crystal & symmetry & system & functional & remark & result \\
\hline
interstitial H near the interface of amorphous Al2O3 on ZnO(11-20) & - & 1.8 Å deep in the amorphous Al₂O₃ measured from interface #1, number of bonds: 1 to O for charge +1 e, 1 to Al for charge -1 e & TASK & one site in one model; shallow levels aren't counted & q (E_VBM ≤ EF ≤ E_CBM, ZnO) 1 e \\
low-cristobalite SiO₂(101) (single-silanol coverage: 4.9 nm⁻²) & - & band of the antisymmetric N-C stretch of CH3 bonded to N (3 modes per cell) at the reacting site after the step Mg-O-H* + Hf(NMe2)4 → Mg-O-Hf(NMe2)3* + HNMe2 (earlier: MgCp2 binds at O-H and loses Cp as CpH, then H2O replaces the grafted group's Cp with OH, releasing CpH), 1.6 nm² surface cell & r2SCAN+rVV10 & the product may have lower forms & average interatomic distance in the bonds that stretch 1.455 Å; Cartesian force constant of the bonded pair projected onto the bond axis 20.1 eV/Å² \\
OsSi (osmium monosilicide) & Pm-3m & freestanding 0.42-nm-thick (111)-oriented thin film, 5 atomic layers, Si-terminated on both sides, T = 300 K, transport along [10-1] & PBEsol on rescaled r2SCAN geometries & not checked against measurements & G_ball/W (ΔEF = -0.2 eV) 3.25 G₀/nm; G_ball/W (ΔEF = -0.1 eV) 3.64 G₀/nm; G_ball/W (ΔEF = +0.1 eV) 3.90 G₀/nm; G_ball/W (ΔEF = +0.2 eV) 3.41 G₀/nm \\
an N vacancy near the interface of SiO2 on Si3N4 & - & 1.8 Å into the amorphous Si3N4 from interface 1 & TASK & one site in one model; the defect moves or rebonds away from this site; the same calculation in HSE06 missed its lab check & (+1/-1) charge transition level above the VBM of amorphous Si₃N₄ 1.89 eV \\
inward diffusion of F at the Si/Ti-terminated TiSi(210) surface & - & axes b < c < a, the most weakly bound atom of an adsorbed layer of 5.1 F atoms/nm² (5 per cell), with the others left on the surface, from its most stable site up to 2.15 Å deep to that 2.15 to 4.3 Å deep & rev-vdW-DF2 & not checked against measurements & Ea (overall, without ZPE) 1.52 eV; shift in activation energy due to zero-point vibrations -0.02 eV; kinetic prefactor (300 °C) 6.8e+12 s⁻¹ \\
tetragonal tin monoxide & - & F incorporated on the O sublattice paired with interstitial H, charge +2, C1 symmetry, atom: the defect's F, with 4 Sn, 4 O and 1 H as neighbours & r2SCAN & - & Einstein frequency along the stiffest axis (all other atoms fixed) 327 cm^-1; Einstein wavenumber along the intermediate principal axis (all other atoms fixed) 224 cm^-1; Einstein wavenumber along the softest principal axis (all other atoms fixed) 150 cm^-1 \\
3C-silicon carbide & - & O incorporated on the C sublattice, defect charge of +2 & PBEsol (partly with r2SCAN force constants) + T-matrix & not checked against measurements; the defect's scattering is probably a little low; a charged defect's resonance can depend on the cell's size & first (lowest) phonon-scattering resonance frequency, from phase shifts, whether sharp or broad 6.4 THz \\
Al(N(CH3)2)2(acac) adsorbed on Al-terminated Ni2Al3(10-11) & - & acac: acetylacetonate & RPBE//rev-vdW-DF2 & the same calculation in rev-vdW-DF2 missed its lab check & adsorption energy, with more negative values meaning stronger binding -1.21 eV; ΔEf (vs. Al(s), CH₄(g), H₂O(g), NH₃(g), H₂(g)) 7.66 eV \\
sphalerite zinc telluride & - & Pb incorporated on the Zn sublattice & r2SCAN+rVV10 with HSE06 band edges & spin-orbit coupling matters here, and is left out & charge-state transition level (+/0) referenced to the VBM 0.68 eV; charge-state transition level (+/0) under the CBM 1.65 eV \\
the reaction SiCl4* → SiCl3* + Cl* on Si-terminated NiSi2(111) precovered with 15.6 Ni per nm² & - & 1.15 nm² cell & r2SCAN+rVV10//rev-vdW-DF2 & not checked against measurements & ΔrE for separately adsorbed species -1.01 eV \\
gaseous Ni(allyl)(hfac) & - & name: (allyl)(hexafluoroacetylacetonato)nickel & binary-encounter-Bethe (BEB) theory on G0W0 levels//ωB97X-D3(BJ) & not checked against measurements & total ionization cross section at an incident electron energy of 70 eV 28.3 Å²; total ionization cross section at an incident electron energy of 100 eV 29.6 Å²; total ionization cross section at an incident electron energy of 200 eV 26.4 Å²; total ionization cross section at an incident electron energy of 500 eV 17.2 Å²; total ionization cross section at an incident electron energy of 1000 eV 10.9 Å² \\
the aqueous oxidation of the Si-As bond of SiH2(OH)-AsH2 (a cluster model of arsenic-doped silicon) by peracetic acid with HF & - & 3 further explicit waters, etchant at 1 mol/L, its parts already together, multistep oxidation & r2SCAN-D4/SMD//B3LYP-D4 & this method missed its lab check & largest free energy barrier at 25 °C measured from the reactants or any preceding minimum 57.0 kJ/mol; log10 k (Eyring, per bond, k in s⁻¹, 25 °C, 1 M preassociated etchant) 2.8 \\